DFT results

## HfO$_{6}$Pb$_{2}$Sn in I4mm, no. 107
GGA-PBEsol results
formation energy: -2.08 eV/atom

## Ge$_{3}$S$_{2}$Se in Immm, no. 71
GGA-PBE results
remark: doubtful: it includes the strain energy of another functional's geometry
formation energy: -0.21 eV/atom